At the GGA-PBEsol level, CuSnSiP3 (Cm) shows a density of states within about 0.4 eV of the Fermi level of 0.169 states/eV per atom.
At the LAK level, Sr2Ni4Mg3Zn3 (P2/m, #10) shows a density of states within about 0.4 eV of the Fermi level of 0.503 states/eV per atom.
At the HSE06+D3(BJ) level, Sn2Ta2SSe7 (P3m1, #156) ((0001) in-plane biaxial strain of -1.6%) shows a density of states within about 0.4 eV of the Fermi level of 0.248 states/eV per atom.
According to DFT-LDA, CoNiCu3 (Cm, #8) ([001], [010] shear strain component = +5.4%) has a density of states within about 0.4 eV of the Fermi level of 0.745 states/eV per atom, a spin polarisation near the Fermi level of -43.07 % and a largest spin moment on one atom of 1.504 μB.
According to HSE, MgPt2Si2 (Cmcm, #63) has a density of states within about 0.4 eV of the Fermi level of 0.195 states/eV per atom.
At the vdW-DF level, CuSn2Sb3 (Cm, #8) shows a density of states within about 0.4 eV of the Fermi level of 0.221 states/eV per atom.
According to r²SCAN, Au3Ag4Cu2Sb3 (P3m1, #156) (remark: doubtful) has a density of states within about 0.4 eV of the Fermi level of 0.295 states/eV per atom.
According to HSE, SrCa3MgIn3 (R-3m, #166) (R-3m ordered phase, 50% dissimilar pairs) has a density of states within about 0.4 eV of the Fermi level of 0.421 states/eV per atom.
At the GGA-PBEsol level, Y4CoNi3Ga8 (Cm) shows a density of states within about 0.4 eV of the Fermi level of 0.539 states/eV per atom.
According to LAK, TaNbN2 (P-3m1, #164) has a density of states within about 0.4 eV of the Fermi level of 0.252 states/eV per atom.
At the GGA-PBEsol level, CsPrCdSe3 (Cmcm) shows a density of states within about 0.4 eV of the Fermi level of 0.939 states/eV per atom, a spin polarisation near the Fermi level of 99.99 % and a largest spin moment on one atom of 2.034 μB.
At the DFT-LDA level, HfRhP (Pnma, #62) shows a density of states within about 0.4 eV of the Fermi level of 0.232 states/eV per atom.
At the MN15-L level, Pd4Pt4Si3Ge (I4mm) shows a density of states within about 0.4 eV of the Fermi level of 0.193 states/eV per atom.
According to MS0, Hf4GaS8 (F-43m, #216) (constrained to the Ti4GaS8 lattice) has a density of states within about 0.4 eV of the Fermi level of 0.327 states/eV per atom.
At the N12 level, C12H8Br2AgN4 (P-1) (remark: doubtful: a missing or small moment may come from starting with too little spin, or none) shows a density of states within about 0.4 eV of the Fermi level of 0.104 states/eV per atom.
According to r2SCAN+rVV10, CoRh2Se2S2 (Imma, #74) has a density of states within about 0.4 eV of the Fermi level of 0.618 states/eV per atom.
At the HSE level, TaMo15 (Pm-3m, #221) ((001) in-plane biaxial strain of +1%) shows a density of states within about 0.4 eV of the Fermi level of 0.449 states/eV per atom and a mean in-plane stress, positive in tension of 5.592 GPa.
According to r²SCAN, Mn2Pd4SiGe (Amm2, #38) (ISPIN = 1) has a density of states within about 0.4 eV of the Fermi level of 1.055 states/eV per atom.
At the rVV10 level, C6H14AgN4O12 (P-1, #2) ((001) in-plane biaxial strain of +2%) (remark: doubtful: the average over energy may be far from the value at the Fermi level itself, and can even change the other way) shows a density of states within about 0.4 eV of the Fermi level of 0.109 states/eV per atom.
At the rev-vdW-DF2 level, Hf2Zr2NbS10 (P3m1, #156) shows a density of states within about 0.4 eV of the Fermi level of 0.213 states/eV per atom.
At the r²SCAN level, Y6Au4AlGa (Cmmm, #65) shows a density of states within about 0.4 eV of the Fermi level of 0.527 states/eV per atom and an energy relative to the I4/mmm order of -2.405 meV/atom.
At the HSE level, MgSc5Mn3Ni3 (Imm2) shows a density of states within about 0.4 eV of the Fermi level of 0.299 states/eV per atom, a spin polarisation near the Fermi level of 73.77 % and a largest spin moment on one atom of 4.389 μB.
According to vdW-DF-cx, Nb6Cr5Ni (Immm) has a density of states within about 0.4 eV of the Fermi level of 0.958 states/eV per atom.
According to GGA-PBEsol, Y6As2SbBi3 (C2/m, #12) (P = 2 GPa) has a density of states within about 0.4 eV of the Fermi level of 0.188 states/eV per atom.